DFT results

| Compound | Space group | System | Method | Remark | Result |
|---|---|---|---|---|---|
| PdAu | Pm-3m | - | DFT-PBE | doubtful | density of states within about 0.4 eV of the Fermi energy 0.629 states/eV per atom; mixing energy relative to Au and Pd in the Im-3m structure -101.8 meV per atom |
| (110)-oriented Rb2ClI surface | P4/mmm | 11.7 Å thick layer | DFT-PBEsol | - | conduction band minimum below the vacuum level 1.61 eV |
| (11-20)-oriented GaAl2Sb3 surface | P3m1 | 8.7 Å thick layer | SCAN | - | E_vac − E_VBM 4.94 eV |
| Ga2NAs | R3m | (11-20) surface, 7.1 Å film | DFT (LDA) | - | conduction band minimum below the vacuum level 4.51 eV |
| Al8AsP3Sb4 | R3m | - | DFT-PBEsol | - | CBM effective mass 0.18 m_e |
| In5AlAs6 | Cm | phosphorus atom occupying an arsenic lattice site (P_As) (site 5 of 6), 1 out of 18 | HSEsol | - | calculated maximum gap around the Fermi energy 0.631 eV; calculated E_gap (HOMO-LUMO) 0.631 eV |
| zinc(II) selenide | P4/nmm | - | PBE+D3(BJ) | - | elastic modulus C44 20.90 GPa |
| Fe3Ni2 | - | slab cut parallel to the (0001) plane, slab thickness ca. 8 Å, Miller indices {111} referred to the underlying cubic lattice | WC | - | magnetization M 1.97 Bohr magnetons per atom |